Mn at the Σ3 symmetric tilt boundary with (112) boundary plane and [11̄0] tilt axis in fcc Rh, Rh-site substitution at the site of greatest compression, GB area per solute 0.71 nm²
functional: DFT-r2SCAN
remark: this method missed its lab check
E_seg vs. substitutional solute in bulk Rh (E_seg < 0: segregation favored): 0.05 eV